Computed values

Within HSE06 on r2SCAN geometries, the metal atom (of those within 4 Å) whose 1s level changes most at an O vacancy (charge +2) in InGaZnO₄ in a low-density amorphous state at 5.53 g/cm³ (remark: such values missed their lab check; a learned potential made the glass; some sites include a lasting rearrangement of the glass) is found to have a size of the quadrupole coupling C_Q of ⁶⁷Zn (mean over 8 sites where that is Zn) of 44.5 MHz, a size of the quadrupole coupling C_Q of ⁶⁷Zn (lowest of 8 sites where that is Zn) of 24.7 MHz, a size of the quadrupole coupling C_Q of ⁶⁷Zn (highest of 8 sites where that is Zn) of 54.6 MHz, a scatter (1σ) of the size of the quadrupole coupling C_Q of ⁶⁷Zn (over 8 sites where that is Zn) of 10.6 MHz, a size of the quadrupole coupling C_Q of ⁷¹Ga (mean over 10 sites where that is Ga) of 35.0 MHz and a size of the quadrupole coupling C_Q of ⁷¹Ga (lowest of 10 sites where that is Ga) of 10.1 MHz.